Simulation summary

TlPO3 (P-421c) was studied in r²SCAN, of the electrons alone, at long wavelengths, where its Δn equals 0.001 and its RI equals 1.847.